Computed values

Q: What does r2SCAN+rVV10 give for the reaction B(C2H5)3(g) → B(C2H5)2* + C2H5* (dissociative adsorption; B(C2H5)2 goes to the In adatom and C2H5 to the In rest atom) at an adatom and the nearest rest atom (bare In and bare In) on clean (2×2)-reconstructed InN(0001) with indium adatoms (1.30 nm² surface cell)?
A: The transition-state Bader charge of the reacting B atom is 1.46 e and the transition-state Bader charge of the reacting C atom is -0.51 e.

Task: estimate the r2SCAN+rVV10 result for the reaction N-H* + B(OMe)3 → N-B(OMe)2* + MeOH (first ligand exchange) on β-Si3N4(0001) with 6.0 NH2 and 6.0 NH per nm² (1.50 nm² cell) (remark: charges from the smooth valence density).
Answer: transition-state Bader charge of the reacting boron atom 2.38 e and transition-state Bader charge of the reacting oxygen atom -1.28 e